Calculated properties

HSE12 run on Ga3Al2N4P (R3m) finished: calculated bandgap energy = 0.00 eV
LDA run on Sc3Ru2Si (P4/mmm), on the lattice of Sc3Ru2Ga finished: calculated bandgap energy = 0.00 eV
HSE06 run on CaZn2Ga3 (P6/mmm) finished: calculated bandgap energy = 0.00 eV
DD-r2SCANH run on ordered AlAs0.2Sb0.8 (Imm2), pressurized to 1 GPa finished: calculated bandgap energy = 1.62 eV
N12-SX run on MgYAg2 (Fm-3m) finished: calculated bandgap energy = 0.00 eV
MS2 run on SrAg2Se2 (I4/mmm) finished: calculated bandgap energy = 0.73 eV
r2SCAN+rVV10 run on Pb3Si2C3 (Fmm2) finished: calculated bandgap energy = 0.00 eV
DD-r2SCANH run on ScSeF (P63/mmc) finished: calculated bandgap energy = 2.01 eV
WC run on HgMg3Te2Se2 (Cmm2) finished: calculated bandgap energy = 0.96 eV
HSE06 run on ordered MgTe0.5Se0.5 (P4/nmm), superlattice with 4/4 periodicity finished: calculated bandgap energy = 1.41 eV
HSE06 run on SrZrAg2 (P4/mmm) finished: calculated bandgap energy = 0.00 eV
HISS+SOC run on CdPb5S2Se4 (P1) finished: calculated bandgap energy = 0.81 eV
HSE06 run on K2Mg3GeP4 (C222) finished: calculated bandgap energy = 1.57 eV
HSE06 run on Mg2Ag4Si2SeS7 (Pm) finished: calculated bandgap energy = 2.51 eV
HSE06 run on lanthanum chromite (R-3c) (remark: not the ground state) finished: calculated bandgap energy = 3.63 eV [lab value: LaCrO3 (orthorhombic, Pnma): optical gap 3.4 eV (optical measurement)]
TASK run on CdAlSbSe (R3m), biaxially strained by -1.2% in the (0001) plane finished: calculated bandgap energy = 1.59 eV
HSE06 run on Sc2Ru3Sn (P-3m1) finished: calculated bandgap energy = 0.00 eV
PBEsol run on SrZrN2 (R-3m) finished: calculated bandgap energy = 0.18 eV
HSE06 run on Cd3SnS2Se2 (Cmmm), fixed Pb3SnS2Se2 cell finished: calculated bandgap energy = 0.00 eV
HSE06+D3 run on copper(I) dicyanamide (Cmcm), (001) in-plane biaxial strain of +2%, no out-of-plane cell relaxation finished: calculated bandgap energy = 3.98 eV
DD-RSH-CAM run on NaCd2AlS4 (I-42m), fixed AgCd2AlS4 cell finished: calculated bandgap energy = 4.10 eV
HSE06 run on ordered Si0.25Ge0.75 (R3m) finished: calculated bandgap energy = 1.01 eV
LAK run on Li2HgSnSeTe3 (Cm) finished: calculated bandgap energy = 1.04 eV
LDA run on In2PbBr2I2 (C2/m) finished: calculated bandgap energy = 1.58 eV